TASK run on interstitial O near the interface of SiO2 on Si0.5Ge0.5(001) strained to Si, 3.7 Å into the amorphous SiO2 from interface 2, bonded to 1 O + 1 Si at charge 0, bonded to 2 Si at charge -2 (remark: one site in one model; not converged with the cell's size; its depth differs with its charge; the same calculation in HSE06 missed its lab check) finished: defect effective U parameter centered on charge state -1 = 0.34 eV
HISS run on V_Si near the SiO2/Si0.25Ge0.75(001) interface (Si0.25Ge0.75 strain-relaxed), 1.0 Å into the Si0.25Ge0.75 from interface 1, at a site bonded to 1 Ge + 1 O + 2 Si (remark: one site in one model; a nearby site is lower; a lower state of another sort isn't counted; includes a wider rearrangement of the stack; its rebonding leaves an atom further out short of a bond; not converged with the cell's size; the same calculation in HSE06 missed its lab check) finished: defect effective U parameter centered on charge state -1 = 0.75 eV
HSE06 hybrid DFT run on O vacancy near the interface of Hf0.5Zr0.5O2/SiO2 on Si(001), 2.6 Å into the amorphous SiO2 from interface 4, the lower (001) face of Si against SiO2, at a site bonded to 2 Si (remark: one site in one model; includes a wider rearrangement of the stack; not converged with the cell's size; this method missed its lab check) finished: defect effective U parameter centered on charge state +1 = -2.17 eV
HSE06 hybrid DFT run on oxygen vacancy near the a-ZrO2/a-Al2O3 interface, 4.1 Å into the amorphous Al2O3 from interface 1, at a site bonded to 3 Al (remark: one site in one model; a nearby site is lower; a lower state of another sort isn't counted; includes a wider rearrangement of the stack; not converged with the cell's size; a lower structure may be missing; this method missed its lab check) finished: defect effective U parameter centered on charge state +1 = 0.16 eV
HISS run on interstitial Cu near the interface of amorphous SiO2 on amorphous InGaZnO4, 0.2 Å into the amorphous InGaZnO4 from interface 2, bonded to 4 O at charge +3, bonded to 2 O at charge +1 (remark: one site in one model; not converged with the cell's size) finished: defect effective U parameter centered on charge state +2 = 2.82 eV
HISS run on H_i in the interfacial region of HfO2 on Ge(001), 0.5 Å into the Ge from interface 2, the lower (001) face of Ge against HfO2, bonded to 1 O at charge +1, bonded to 1 O at charge -1 (remark: one site in one model; the H stays a proton, with its electrons on the stack's own atoms; its depth differs with its charge; the same calculation in HSE06 missed its lab check) finished: defect effective U parameter centered on charge state 0 = -5.09 eV
DD-PBE0 run on O interstitial in amorphous In-Ga-Zn-O (In:Ga:Zn = 2:1:1), at a site where it rests at charge 0 as a peroxide ion, with O bonded to In at 2.25 Å, In at 2.34 Å, and O bonded to In at 2.23 Å, In at 2.29 Å, In at 2.30 Å (remark: a learned potential made the glass; not checked against measurements, and a related check on crystals missed; a single hole may be bound too weakly; one site in one model; includes a lasting rearrangement of the glass) finished: effective U parameter (correlation energy) = -1.07 eV
HISS run on O vacancy in the near-interface region of SiO2 on polar-face Al0.25Ga0.75N, 1.4 Å into the amorphous SiO2 from interface 1, the metal face, (0001), of Al0.25Ga0.75N against SiO2, at a site bonded to 1 Ga + 2 Si (remark: one site in one model; includes a wider rearrangement of the stack; the carrier is trapped on other atoms nearby; not converged with the cell's size; the same calculation in HSE06 missed its lab check) finished: defect effective U parameter centered on charge state +1 = 0.00 eV, defect effective U parameter centered on charge state 0 = 0.96 eV
r²SCAN+rVV10 run on V_O near the interface of amorphous SiO2 deposited on monolayer MoS2, 5.1 Å into the amorphous SiO2 from interface 1, at a site bonded to 2 Si (remark: one site in one model; not converged with the cell's size; the same calculation in HSE06 missed its lab check) finished: defect effective U parameter centered on charge state +1 = -1.18 eV
HISS run on N on O's site in amorphous In-Ga-Zn oxide (In:Ga:Zn = 2:3:1), mean over sites (remark: a learned potential made the glass; not checked against measurements, and a related check on crystals missed; a single hole may be bound too weakly) finished: effective U parameter (correlation energy) = -0.09 eV
r2SCAN meta-GGA run on an O vacancy near the interface of SiO2 on the polar faces of 4H-SiC (model 3), 3.2 Å into the amorphous SiO2 from interface 1, the Si face, (0001), of 4H-SiC against SiO2, at a site bonded to 2 Si (remark: one site in one model; the same calculation in HSE06 missed its lab check) finished: defect effective U parameter centered on charge state +1 = -1.26 eV, defect effective U parameter centered on charge state 0 = 6.30 eV, defect effective U parameter centered on charge state -1 = -1.98 eV
r2SCAN meta-GGA run on substitutional W on an Hf site near the amorphous HfO2/amorphous SiO2 interface, 0.3 Å into the amorphous HfO2 from interface 2, at a site bonded to 7 O (remark: one site in one model; includes a wider rearrangement of the stack; not converged with the cell's size; the same calculation in HSE06 missed its lab check) finished: defect effective U parameter centered on charge state -1 = -0.07 eV, defect effective U parameter centered on charge state -2 = 0.32 eV, defect effective U parameter centered on charge state -3 = 1.11 eV
HSE06 hybrid DFT run on interface-adjacent H interstitial in the Al2O3/In0.5Ga0.5As(110) heterostructure, 0.2 Å into the amorphous Al2O3 from interface 2, the lower (110) face of In0.5Ga0.5As against Al2O3, bonded to 1 As at charge +1, bonded to 1 Al + 1 Ga at charge -1 (remark: one site in one model; includes a wider rearrangement of the stack; the H stays a proton, with its electrons on the stack's own atoms; this method missed its lab check) finished: defect effective U parameter centered on charge state 0 = -1.12 eV
HSE06 hybrid DFT run on a Ge vacancy near the interface of Al2O3 on Ge(001), 3.3 Å into the Ge from interface 1, the upper (001) face of Ge against Al2O3, at a site bonded to 4 Ge (remark: one site in one model; the defect moves or rebonds away from this site; its rebonding leaves an atom further out short of a bond; not converged with the cell's size; a charge may be bound only by the small cell; this method missed its lab check) finished: defect effective U parameter centered on charge state -2 = 0.24 eV
r2SCAN meta-GGA run on an O vacancy near the interface of HfO2 on GaAs(110), 0.8 Å into the amorphous HfO2 from interface 1, the upper (110) face of GaAs against HfO2, at a site bonded to 1 Ga + 2 Hf (remark: one site in one model; a lower structure may be missing; the same calculation in HSE06 missed its lab check) finished: defect effective U parameter centered on charge state +1 = -0.07 eV
HSE06 hybrid DFT run on interstitial hydrogen near the interface between amorphous Al2O3 and bixbyite In2O3(001), 1.2 Å into the amorphous Al2O3 from interface 1, bonded to 1 O at charge +1, bonded to 2 In at charge -1 (remark: one site in one model; its depth differs with its charge; this method missed its lab check) finished: defect effective U parameter centered on charge state 0 = -4.05 eV
TASK run on interstitial H near the Al2O3/In-terminated InAs(001) interface, 0.1 Å into the amorphous Al2O3 from interface 2, the lower cation-terminated (001) face of InAs against Al2O3, bonded to 1 O at charge +1, bonded to 1 O at charge -1 (remark: one site in one model; includes a wider rearrangement of the stack; the H stays a proton, with its electrons on the stack's own atoms; a charge may be bound only by the small cell; an unsure charge correction; the same calculation in HSE06 missed its lab check) finished: defect effective U parameter centered on charge state 0 = -0.08 eV
TASK run on substitutional Zn on an Al site near the amorphous Al2O3/amorphous In3GaZn2O8 interface, 1.3 Å into the amorphous Al2O3 from interface 1, at a site bonded to 4 O (remark: one site in one model; includes a wider rearrangement of the stack; involves a charge at which the stack's own anions bond to each other; the same calculation in HSE06 missed its lab check) finished: defect effective U parameter centered on charge state 0 = 0.44 eV
TASK run on O_i near the a-Al2O3/a-InGaZn4O7 interface, 4.4 Å into the amorphous Al2O3 from interface 1, bonded to 3 Al at charge +2, bonded to 4 Al at charge -2 (remark: one site in one model; includes a wider rearrangement of the stack; the defect moves or rebonds away from this site; not converged with the cell's size; its depth differs with its charge; the same calculation in HSE06 missed its lab check) finished: defect effective U parameter centered on charge state +1 = 0.58 eV
HSE06 hybrid DFT run on V_N defect in the interface region of HfO2 on GaN(0001), 4.1 Å into the GaN from interface 1, the Ga face, (0001), of GaN against HfO2, at a site bonded to 4 Ga (remark: one site in one model; this method missed its lab check) finished: defect effective U parameter centered on charge state +2 = -0.14 eV, defect effective U parameter centered on charge state +1 = 2.54 eV, defect effective U parameter centered on charge state 0 = 0.00 eV
HISS run on oxygen vacancy near the a-La2O3/a-SiO2 interface, 4.6 Å into the amorphous SiO2 from interface 2, at a site bonded to 2 Si (remark: one site in one model; includes a wider rearrangement of the stack; not converged with the cell's size; the same calculation in HSE06 missed its lab check) finished: defect effective U parameter centered on charge state 0 = 4.61 eV
TASK run on interstitial C atom close to the interface between Al2O3 and 4H-SiC(0001), 1.7 Å into the 4H-SiC from interface 2, the C face, (000-1), of 4H-SiC against Al2O3, bonded to 2 C at charge +2, bonded to 2 C + 1 Si at charge -2 (remark: one site in one model; includes a wider rearrangement of the stack; the defect moves or rebonds away from this site; not converged with the cell's size; the same calculation in HSE06 missed its lab check) finished: defect effective U parameter centered on charge state +1 = 0.05 eV, defect effective U parameter centered on charge state 0 = 0.30 eV, defect effective U parameter centered on charge state -1 = 0.90 eV
r2SCAN meta-GGA run on an interstitial O2 molecule in amorphous Ga-Zn oxide (Ga:Zn = 2:1), at a site beside a void where it rests at charge 0 as a triplet O2 molecule, with O bonded to no metal, and O bonded to no metal (remark: a learned potential made the glass; not checked against measurements, and a related check on crystals missed; one site in one model) finished: effective U parameter (correlation energy) = -0.43 eV
TASK run on substitutional Hf on an Al site near the amorphous HfO2/amorphous Al2O3 interface, 0.4 Å into the amorphous Al2O3 from interface 1, at a site bonded to 5 O (remark: one site in one model; not converged with the cell's size; the same calculation in HSE06 missed its lab check) finished: defect effective U parameter centered on charge state 0 = 0.23 eV
HSE06 hybrid DFT run on Si on Al's site near the interface of amorphous Al2O3 on amorphous SiO2, 4.9 Å into the amorphous Al2O3 from interface 2, at a site bonded to 5 O (remark: one site in one model; includes a wider rearrangement of the stack; involves a charge at which the stack's own anions bond to each other; this method missed its lab check) finished: defect effective U parameter centered on charge state +2 = -0.37 eV
HISS run on In on As's site near the interface of HfO2 on In-terminated InAs(001), 1.1 Å into the InAs from interface 2, the lower cation-terminated (001) face of InAs against HfO2, at a site bonded to 4 In (remark: one site in one model; the same calculation in HSE06 missed its lab check) finished: defect effective U parameter centered on charge state -1 = 0.14 eV
r2SCAN meta-GGA run on near-interface V_Ga, fully strained (pseudomorphic) Al0.25Ga0.75N on GaN(0001), 3.5 Å into the Al0.25Ga0.75N from interface 2, the N face, (000-1), of GaN against Al0.25Ga0.75N, at a site bonded to 4 N (remark: one site in one model; a broken-symmetry spin state; the same calculation in HSE06 missed its lab check) finished: defect effective U parameter centered on charge state 0 = 0.93 eV
r2SCAN meta-GGA run on H_i in the interfacial region of SiO2 on Si(001), 2.7 Å into the amorphous SiO2 from interface 1, bonded to 1 O at charge +1, bonded to 1 Si at charge -1 (remark: one site in one model; its depth differs with its charge; the same calculation in HSE06 missed its lab check) finished: defect effective U parameter centered on charge state 0 = -0.80 eV
DD-PBE0 run on interstitial O in amorphous InGaZnO4 of low density (5.53 g/cm³), at a site where it rests at charge 0 as a peroxide ion, with O bonded to Ga at 1.94 Å, In at 2.19 Å, and O bonded to Ga at 2.02 Å, In at 2.14 Å (remark: a learned potential made the glass; not checked against measurements, and a related check on crystals missed; a single hole may be bound too weakly; one site in one model) finished: effective U parameter (correlation energy) = -1.17 eV
DD-PBE0 run on interstitial O in amorphous In2O3, at a site where it rests at charge 0 as a peroxide ion, with O bonded to In at 2.16 Å, In at 2.22 Å, and O bonded to In at 2.11 Å, In at 2.33 Å, In at 2.53 Å (remark: a learned potential made the glass; not checked against measurements, and a related check on crystals missed; a single hole may be bound too weakly; one site in one model) finished: effective U parameter (correlation energy) = -0.61 eV
r2SCAN meta-GGA run on N on Si's site near the interface of pseudomorphic Si0.75Ge0.25 on Si(001), 7.9 Å into the Si0.75Ge0.25 from interface 1, at a site bonded to 1 Ge + 3 Si (remark: one site in one model; the same calculation in HSE06 missed its lab check) finished: defect effective U parameter centered on charge state 0 = 0.46 eV
r2SCAN meta-GGA run on O vacancy near the interface of HfO2/SiO2 on Si(001) (model 2), 3.1 Å into the amorphous HfO2 from interface 3, the second interface of SiO2 with HfO2, at a site bonded to 3 Hf (remark: one site in one model; a nearby site is lower; a lower state of another sort isn't counted; includes a wider rearrangement of the stack; not converged with the cell's size; a lower structure may be missing; the same calculation in HSE06 missed its lab check) finished: defect effective U parameter centered on charge state +1 = 0.30 eV